Calculated properties

* cubic InAgZr$_{6}$ (Fm$\bar{3}$m, #225): DFT-r2SCAN shear modulus G 46 GPa, E 119 GPa
* arsenopyrite-type FeAsTe: r2SCAN+rVV10 shear modulus G 102 GPa, E 240 GPa
* Nb4GaC3 (P63/mmc): r2SCAN+rVV10 shear modulus G 153 GPa, E 377 GPa
* CrAlB (Cmcm): DFT-r2SCAN shear modulus G 160 GPa, E 380 GPa
* Sc3Cu4Ge4 (Immm): DFT-r2SCAN shear modulus G 72 GPa
* monoclinic Ti$_{2}$NiO$_{5}$ (C2/c, #15): r2SCAN+U shear modulus G 85 GPa, E 223 GPa
* orthorhombic In$_{5}$Pd$_{2}$Sc$_{4}$ (Pbam, #55): DFT-r2SCAN shear modulus G 43 GPa, E 111 GPa
* ZnHPO4·H2O (P-1): r2SCAN+rVV10 shear modulus G 18 GPa, E 45 GPa
* rhombohedral Lu$_{4}$Ca$_{3}$O$_{9}$ (R3, #146): DFT-r2SCAN shear modulus G 54 GPa, E 143 GPa
* SnIrSe (P21/c): DFT-r2SCAN shear modulus G 80 GPa, E 199 GPa
* trigonal CdMg$_{5}$S$_{6}$ (P31m, #157): DFT-r2SCAN shear modulus G 20 GPa, E 55 GPa
* orthorhombic NiMo$_{2}$WB$_{3}$ (Cmcm, #63): DFT (LDA) shear modulus G 211 GPa, E 527 GPa
* cubic CdCa$_{3}$O$_{4}$ (Pm$\bar{3}$m, #221): DFT-r2SCAN shear modulus G 76 GPa, E 189 GPa
* Sc2O (I41/amd): r2SCAN+rVV10 shear modulus G 76 GPa, E 190 GPa
* cubic Zn$_{2}$Cu$_{6}$Ca$_{3}$ (Im$\bar{3}$m, #229): DFT-r2SCAN shear modulus G 28 GPa, E 75 GPa
* cubic ZnNbTi$_{2}$ (Fm$\bar{3}$m, #225): r2SCAN+rVV10 shear modulus G 41 GPa, E 111 GPa